I adlayer on δ-Ni2Si (100) with Ni termination, indexed with b < a < c (1.05 nm² cell) was studied in rev-vdW-DF2 (remark: not checked against measurements), where its adsorbate formation energy averaged over the layer, 1.0 nm⁻², with the chemical potential set by I2(g) equals -2.00 eV, its adsorbate formation energy averaged over the layer, 1.9 nm⁻², with the chemical potential set by I2(g) equals -1.98 eV, its adsorbate formation energy averaged over the layer, 2.9 nm⁻², with the chemical potential set by I2(g) equals -1.83 eV, its adsorbate formation energy averaged over the layer, 3.8 nm⁻², with the chemical potential set by I2(g) equals -1.73 eV, its adsorbate formation energy averaged over the layer, 4.8 nm⁻², with the chemical potential set by I2(g) equals -1.66 eV and its adsorbate formation energy averaged over the layer, 5.7 nm⁻², with the chemical potential set by I2(g) equals -1.55 eV.
Within RPBE//rev-vdW-DF2, an adlayer of atomic Al on Al-terminated NiAl(100) (1.0 nm² cell) (remark: not checked against measurements) is found to have an average formation energy per adsorbate at a coverage of 1.0 nm⁻², relative to bulk Al of -0.49 eV, an average formation energy per adsorbate at a coverage of 4.0 nm⁻², relative to bulk Al of -0.35 eV, an average formation energy per adsorbate at a coverage of 6.0 nm⁻², relative to bulk Al of -0.28 eV, an average formation energy per adsorbate at a coverage of 8.0 nm⁻², relative to bulk Al of -0.23 eV, an average formation energy per adsorbate at a coverage of 12.1 nm⁻², relative to bulk Al of -0.16 eV and an average formation energy per adsorbate at a coverage of 14.1 nm⁻², relative to bulk Al of -0.12 eV.
Within r2SCAN+rVV10//rev-vdW-DF2, surface-bound CH3CH(CH2)CH3 on the Al-terminated (001) plane of theta-phase CuAl2 (1.46 nm² cell) (remark: not checked against measurements; the surface itself rearranges; at best metastable in rev-vdW-DF2; may be far too high, as forms that rebuild the surface were set aside) is found to have an average formation energy per adsorbate at a coverage of 6.2 nm⁻², relative to gas-phase CH4 and H2 of 3.14 eV.
Within optB88-vdW//rev-vdW-DF2, SiH3 overlayer on W(110) (1.14 nm² cell) is found to have an average formation energy per adsorbate at a coverage of 0.9 nm⁻², relative to gas-phase SiH4 and H2 of -2.13 eV, an average formation energy per adsorbate at a coverage of 3.5 nm⁻², relative to gas-phase SiH4 and H2 of -2.30 eV and an average formation energy per adsorbate at a coverage of 4.4 nm⁻², relative to gas-phase SiH4 and H2 of -2.22 eV.
CHC overlayer on Rh(111) (1.01 nm² cell) was studied in RPBE//rev-vdW-DF2 (remark: the surface itself rearranges), where its average formation energy per adsorbate at a coverage of 4.0 nm⁻², relative to gas-phase CH4 and H2 equals 3.26 eV, its average formation energy per adsorbate at a coverage of 5.0 nm⁻², relative to gas-phase CH4 and H2 equals 3.37 eV, its average formation energy per adsorbate at a coverage of 6.0 nm⁻², relative to gas-phase CH4 and H2 equals 3.47 eV, its average formation energy per adsorbate at a coverage of 7.0 nm⁻², relative to gas-phase CH4 and H2 equals 3.57 eV, its average formation energy per adsorbate at a coverage of 7.9 nm⁻², relative to gas-phase CH4 and H2 equals 3.80 eV and its average formation energy per adsorbate at a coverage of 8.9 nm⁻², relative to gas-phase CH4 and H2 equals 3.99 eV.
Within rev-vdW-DF2, an adlayer of CH3C on Ni/Si-terminated NiSi(010) (axes b < a < c) (1.16 nm² cell) (remark: not checked against measurements) is found to have an average formation energy per adsorbate at a coverage of 0.9 nm⁻², relative to gas-phase CH4 and H2 of 1.44 eV, an average formation energy per adsorbate at a coverage of 1.7 nm⁻², relative to gas-phase CH4 and H2 of 1.45 eV and an average formation energy per adsorbate at a coverage of 3.5 nm⁻², relative to gas-phase CH4 and H2 of 1.52 eV.
Within r2SCAN+rVV10//rev-vdW-DF2, the (110) facet of CsCl-type RuSi, Ru/Si-terminated, with adsorbed SiCl (0.97 nm² cell) (remark: not checked against measurements; at best metastable in rev-vdW-DF2) is found to have an average formation energy per adsorbate at a coverage of 8.2 nm⁻², relative to gas-phase SiH4, HCl and H2 of -1.37 eV.
Within RPBE//rev-vdW-DF2, adsorbed layer of O atoms on Ru(10-15) (1.35 nm² cell) is found to have an adsorbate formation energy averaged over the layer, 14.8 nm⁻², with the chemical potential set by O2(g) of -1.71 eV and an adsorbate formation energy averaged over the layer, 17.7 nm⁻², with the chemical potential set by O2(g) of -1.53 eV.
Within optB88-vdW//rev-vdW-DF2, an adlayer of NiCp on Ni(111) (1.32 nm² cell) (remark: not checked against measurements) is found to have an average formation energy per adsorbate at a coverage of 0.8 nm⁻², relative to bulk Ni and gas-phase CH4 and H2 of 5.13 eV, an average formation energy per adsorbate at a coverage of 1.5 nm⁻², relative to bulk Ni and gas-phase CH4 and H2 of 5.13 eV, an average formation energy per adsorbate at a coverage of 3.0 nm⁻², relative to bulk Ni and gas-phase CH4 and H2 of 5.11 eV, an average formation energy per adsorbate at a coverage of 3.8 nm⁻², relative to bulk Ni and gas-phase CH4 and H2 of 5.37 eV, an average formation energy per adsorbate at a coverage of 4.5 nm⁻², relative to bulk Ni and gas-phase CH4 and H2 of 5.64 eV and an average formation energy per adsorbate at a coverage of 5.3 nm⁻², relative to bulk Ni and gas-phase CH4 and H2 of 5.87 eV.
an adlayer of SiCl on Si-terminated NbSi2(10-12) (1.53 nm² cell) was studied in RPBE//rev-vdW-DF2 (remark: not checked against measurements; the surface itself rearranges), where its average formation energy per adsorbate at a coverage of 5.2 nm⁻², relative to gas-phase SiH4, HCl and H2 equals -1.05 eV, its average formation energy per adsorbate at a coverage of 6.5 nm⁻², relative to gas-phase SiH4, HCl and H2 equals -0.89 eV and its average formation energy per adsorbate at a coverage of 10.4 nm⁻², relative to gas-phase SiH4, HCl and H2 equals -0.35 eV.
N overlayer of adatoms on Si-terminated TaSi2(10-12) (1.53 nm² cell) was studied in r2SCAN+rVV10//rev-vdW-DF2 (remark: not checked against measurements; the surface itself rearranges; at best metastable in rev-vdW-DF2; lies above a mixture of thinner and denser layers in rev-vdW-DF2; may be far too high, as forms that rebuild the surface were set aside), where its adsorbate formation energy averaged over the layer, 11.1 nm⁻², with the chemical potential set by N2(g) equals -0.97 eV and its adsorbate formation energy averaged over the layer, 13.8 nm⁻², with the chemical potential set by N2(g) equals -0.85 eV.
F overlayer of adatoms on Al-terminated Al3Ta(110) (1.4 nm² cell) was studied in rev-vdW-DF2 (remark: not checked against measurements; the surface itself rearranges; lies above a mixture of thinner and denser layers in rev-vdW-DF2; may be far too high, as forms that rebuild the surface were set aside), where its adsorbate formation energy averaged over the layer, 12.9 nm⁻², with the chemical potential set by F2(g) equals -4.33 eV.
a layer of Br* adatoms on Si-terminated TiSi(210) (axis convention b < c < a) (0.97 nm² cell) was studied in RPBE//rev-vdW-DF2 (remark: not checked against measurements; at best metastable in rev-vdW-DF2; may be far too high, as forms that rebuild the surface were set aside), where its adsorbate formation energy averaged over the layer, 12.3 nm⁻², with the chemical potential set by Br2(g) equals -0.34 eV.
an adlayer of CoCp on Co/Si-terminated CoSi(100) (1.17 nm² cell) was studied in rev-vdW-DF2 (remark: not checked against measurements; a forced packing, past saturation), where its average formation energy per adsorbate at a coverage of 5.1 nm⁻², relative to bulk Co and gas-phase CH4 and H2 equals 5.87 eV.
an adlayer of NH on Si/Ti-terminated C54-TiSi2(131) (axes a < b < c) (1.11 nm² cell) was studied in optB88-vdW//rev-vdW-DF2 (remark: not checked against measurements), where its average formation energy per adsorbate at a coverage of 0.9 nm⁻², relative to gas-phase NH3 and H2 equals -1.33 eV, its average formation energy per adsorbate at a coverage of 3.6 nm⁻², relative to gas-phase NH3 and H2 equals -1.22 eV, its average formation energy per adsorbate at a coverage of 5.4 nm⁻², relative to gas-phase NH3 and H2 equals -1.13 eV, its average formation energy per adsorbate at a coverage of 7.2 nm⁻², relative to gas-phase NH3 and H2 equals -0.98 eV and its average formation energy per adsorbate at a coverage of 9.0 nm⁻², relative to gas-phase NH3 and H2 equals -0.82 eV.
atomic phosphorus adsorbed as a layer on Co/Si-terminated CoSi2(110) (1.21 nm² cell) was studied in rev-vdW-DF2 (remark: not checked against measurements; at best metastable in rev-vdW-DF2; lies above a mixture of thinner and denser layers in rev-vdW-DF2), where its average formation energy per adsorbate at a coverage of 15.7 nm⁻², relative to gas-phase PH3 and H2 equals -0.49 eV.
an adsorbed layer of SiF on Si-terminated Mo3Si(110) (1.35 nm² cell) was studied in RPBE//rev-vdW-DF2 (remark: not checked against measurements; at best metastable in rev-vdW-DF2), where its average formation energy per adsorbate at a coverage of 12.6 nm⁻², relative to gas-phase HF, SiH4 and H2 equals -0.73 eV and its average formation energy per adsorbate at a coverage of 13.3 nm⁻², relative to gas-phase HF, SiH4 and H2 equals -0.65 eV.
an adlayer of CN on Mo/Si-terminated tetragonal MoSi2(110) (1.25 nm² cell) was studied in rev-vdW-DF2 (remark: not checked against measurements; at best metastable in rev-vdW-DF2; a forced packing, past saturation), where its average formation energy per adsorbate at a coverage of 16.8 nm⁻², relative to gas-phase CH4, NH3 and H2 equals 4.32 eV.
Within r2SCAN+rVV10//rev-vdW-DF2, NH2 overlayer on Ir(111) (1.03 nm² cell) is found to have an average formation energy per adsorbate at a coverage of 15.5 nm⁻², relative to gas-phase NH3 and H2 of 0.16 eV.
Within rev-vdW-DF2, SiF overlayer on Mo(110) (1.12 nm² cell) (remark: lies above a mixture of thinner and denser layers in rev-vdW-DF2) is found to have an average formation energy per adsorbate at a coverage of 5.3 nm⁻², relative to gas-phase HF, SiH4 and H2 of -2.61 eV.
H adatom layer on the Si-terminated (112) face of tetragonal-phase WSi2 (1.24 nm² cell) was studied in r2SCAN+rVV10//rev-vdW-DF2 (remark: not checked against measurements), where its adsorbate formation energy averaged over the layer, 0.8 nm⁻², with the chemical potential set by H2(g) equals -0.68 eV, its adsorbate formation energy averaged over the layer, 2.4 nm⁻², with the chemical potential set by H2(g) equals -0.63 eV, its adsorbate formation energy averaged over the layer, 4.8 nm⁻², with the chemical potential set by H2(g) equals -0.54 eV, its adsorbate formation energy averaged over the layer, 7.2 nm⁻², with the chemical potential set by H2(g) equals -0.49 eV, its adsorbate formation energy averaged over the layer, 9.6 nm⁻², with the chemical potential set by H2(g) equals -0.49 eV and its adsorbate formation energy averaged over the layer, 12.1 nm⁻², with the chemical potential set by H2(g) equals -0.35 eV.
OH adlayer on the Al/Co-terminated CoAl(110) surface (0.91 nm² cell) was studied in r2SCAN+rVV10//rev-vdW-DF2 (remark: not checked against measurements; the surface itself rearranges; lies above a mixture of thinner and denser layers in rev-vdW-DF2; the slab's lower magnetic state isn't used), where its average formation energy per adsorbate at a coverage of 11.0 nm⁻², relative to gas-phase H2O and H2 equals -0.95 eV.
Within rev-vdW-DF2, a C2H5 overlayer on the Al-terminated (110) face of γ-TiAl (1.37 nm² cell) (remark: not checked against measurements; the surface itself rearranges) is found to have an average formation energy per adsorbate at a coverage of 6.6 nm⁻², relative to gas-phase CH4 and H2 of 1.27 eV.
Within optB88-vdW//rev-vdW-DF2, CHC adlayer on the Al/Ru-terminated RuAl(110) surface (1.01 nm² cell) (remark: not checked against measurements) is found to have an average formation energy per adsorbate at a coverage of 1.0 nm⁻², relative to gas-phase CH4 and H2 of 2.33 eV, an average formation energy per adsorbate at a coverage of 2.0 nm⁻², relative to gas-phase CH4 and H2 of 2.27 eV, an average formation energy per adsorbate at a coverage of 3.0 nm⁻², relative to gas-phase CH4 and H2 of 2.29 eV, an average formation energy per adsorbate at a coverage of 3.9 nm⁻², relative to gas-phase CH4 and H2 of 2.27 eV, an average formation energy per adsorbate at a coverage of 4.9 nm⁻², relative to gas-phase CH4 and H2 of 2.47 eV and an average formation energy per adsorbate at a coverage of 5.9 nm⁻², relative to gas-phase CH4 and H2 of 2.57 eV.